1. Ag$_6$Al$_5$ (Cm, monoclinic), Pb-for-Al substitution (PbAl) (next to 4 Ag and 8 Al), 1 in 15: r2SCAN lattice constant a 14.81 Å, lattice constant b 2.990 Å, lattice constant c 8.437 Å, mean distance from the doped site to its 12 nearest neighbours 3.004 Å, change in volume per atom 2.935 %
2. ordered RuSi$_{0.125}$Ge$_{0.875}$ (R3, rhombohedral): PBEsol volume 13.9 Å³/atom
3. Ba$_2$Pt$_6$AlP (R$\bar{3}$m, rhombohedral), neutral Al antisite on the Pt site (AlPt), 30-atom cell: SOGGA density of states within about 0.4 eV of the Fermi level 0.398 states/eV per atom
4. ordered Mg$_{1.5}$Cd$_{0.5}$SnO$_3$ (Pm, monoclinic), neutral O vacancy (VO) (site 4 of 6), 24-atom cell, from the pure elements: LDA (remark: doubtful: it includes the strain energy of another functional's geometry) defect formation energy 5.34 eV
5. ordered Sn$_{0.4}$Si$_{0.2}$Ge$_{0.4}$ (C2/m, monoclinic), (0 1 0) surface, 5.7 Å film: PBEsol density of states within about 0.2 eV of the Fermi level 0.420 states/eV per atom
6. Nb2VSe4 (C2/m), (010) surface, 8.6 Å film: BEEF-vdW (remark: not the ground state) theoretical band gap 0.00 eV
7. LiLa$_2$FeO$_6$ (R$\bar{3}$, rhombohedral), Ir-for-Fe substitution (IrFe), 1 in 4: PBEsol (remark: not the ground state) net spin moment of the cell 11 μB, largest spin moment on one atom 2.126 μB
8. chalcopyrite magnesium silicon arsenide, Sn-for-As substitution (SnAs), 12.5% Sn: WC (remark: doubtful: the moment doesn't fit the electron count, so bands are partly filled on this k-mesh) net spin moment of the cell 0.883 μB, largest spin moment on one atom 0.381 μB